Simulation summary

| compound | symmetry | system | theory | remark | result |
|---|---|---|---|---|---|
| Co | #225 | free-standing (111) nanofilm (thickness 2.2 nm), 11 ML thick | r²SCAN on rescaled PBEsol geometries | - | largest atomic moment, m_max 1.91 μ_B; minimum local magnetic moment (negative if antiparallel to the largest) 1.87 μ_B; Σμ_i over all atoms in the 11-atom cell 20.72 μ_B |
| TiSi | Pnma | free-standing 0.59 nm diameter [100] nanowire, 12 atoms per repeat, as Ti6Si6 | RPBE on rescaled r²SCAN geometries | partly reconstructed from the ideal cut | largest atomic moment, m_max 0.89 μ_B; minimum local magnetic moment (negative if antiparallel to the largest) -0.80 μ_B; Σμ_i over all atoms in the 12-atom cell 1.34 μ_B |
| Rh | #225 | free-standing (111) nanofilm (thickness 0.66 nm), 3 atomic layers thick, top surface covered by an ordered hydrogen overlayer at 8 atoms nm⁻² | RPBE on rescaled r²SCAN geometries | functionals differ widely on its moments | largest atomic moment, m_max 0.00 μ_B |
| Ru | #194 | free-standing (112̄0) nanofilm (thickness 1.35 nm), 10 ML thick | PBEsol on rescaled r²SCAN geometries | functionals differ widely on its moments | largest atomic moment, m_max 0.10 μ_B; minimum local magnetic moment (negative if antiparallel to the largest) 0.00 μ_B; Σμ_i over all atoms in the 20-atom cell 0.40 μ_B |
| Pt | #225 | freestanding [100]-oriented nanowire, 0.86 nm in diameter,, 15-atom repeat unit | DFT-PBEsol | another spin state competes | largest atomic moment, m_max 0.18 μ_B; minimum local magnetic moment (negative if antiparallel to the largest) 0.02 μ_B; Σμ_i over all atoms in the 15-atom cell 1.23 μ_B |
| RuAl | #221 | free-standing (110) nanofilm (thickness 1.9 nm), 9 ML thick | PBEsol on rescaled r²SCAN geometries | functionals differ widely on its moments | largest atomic moment, m_max 0.00 μ_B |
| TiAl | #123 | free-standing (110) nanofilm (thickness 0.7 nm), orientation relative to the four-atom cell axes, 5 atomic planes with aluminum as the outermost plane on each side | RPBE on rescaled r²SCAN geometries | functionals differ widely on its moments | largest atomic moment, m_max 0.08 μ_B; minimum local magnetic moment (negative if antiparallel to the largest) 0.00 μ_B; Σμ_i over all atoms in the 5-atom cell 0.16 μ_B |
| TiN | #225 | freestanding [111]-oriented nanowire, 0.48 nm in diameter,, wire stoichiometry Ti₇N₇, 14 atoms in the 1D unit cell | RPBE on rescaled r²SCAN geometries | - | largest atomic moment, m_max 0.17 μ_B; minimum local magnetic moment (negative if antiparallel to the largest) -0.12 μ_B; Σμ_i over all atoms in the 14-atom cell 0.20 μ_B |
| AlN | #186 | cleavage along the (011̄2) plane, wurtzite structure, a corrugated cut whose sides interlock by 0.61 Å, with N outermost on both sides | DFT-r2SCAN | may depend on the slab's thickness; this cut was chosen for its relaxed work, and a flat one may break fewer bonds | maximum atomic moment m_max in the large-separation limit of rigid cleavage 0.83 μ_B |
| Mo | #229 | freestanding [100]-oriented nanowire, 0.75 nm in diameter,, 9-atom repeat unit | PBEsol on rescaled r²SCAN geometries | functionals differ widely on its moments | largest atomic moment, m_max 0.00 μ_B |
| CoSi | #198 | free-standing (100) nanofilm (thickness 1.75 nm), 32 atomic layers, both surfaces Co/Si-terminated and cleaved 0.87 Å above the next Co/Si layer | DFT-r2SCAN | magnetic here, unlike the bulk, perhaps spuriously; functionals differ widely on its moments | largest atomic moment, m_max 0.85 μ_B; minimum local magnetic moment (negative if antiparallel to the largest) -0.16 μ_B; Σμ_i over all atoms in the 32-atom cell 3.06 μ_B |
| RhAl | #221 | free-standing (100) nanofilm (thickness 1.94 nm), 13-atomic-layer slab with two Al-terminated surfaces | RPBE on rescaled r²SCAN geometries | - | largest atomic moment, m_max 0.21 μ_B; minimum local magnetic moment (negative if antiparallel to the largest) 0.00 μ_B; Σμ_i over all atoms in the 13-atom cell 0.70 μ_B |
| Ir | #225 | freestanding [100]-oriented nanowire, 0.65 nm in diameter,, 9-atom repeat unit | RPBE on rescaled r²SCAN geometries | functionals differ widely on its moments; its moments gain little, and may vanish with more k-points | largest atomic moment, m_max 0.13 μ_B; minimum local magnetic moment (negative if antiparallel to the largest) -0.06 μ_B; Σμ_i over all atoms in the 9-atom cell 0.33 μ_B |
| Ta | #229 | freestanding [110]-oriented nanowire, 0.63 nm in diameter,, 8-atom repeat unit | DFT-r2SCAN | magnetic here, unlike the bulk, perhaps spuriously; functionals differ widely on its moments; its moments gain little, and may vanish with more k-points | largest atomic moment, m_max 0.18 μ_B; minimum local magnetic moment (negative if antiparallel to the largest) -0.08 μ_B; Σμ_i over all atoms in the 8-atom cell 0.25 μ_B |
| Nb | Im-3m | free-standing 1.52 nm diameter [100] nanowire, 33 atoms per repeat | RPBE on rescaled r²SCAN geometries | functionals differ widely on its moments; its moments gain little, and may vanish with more k-points | largest atomic moment, m_max 0.00 μ_B |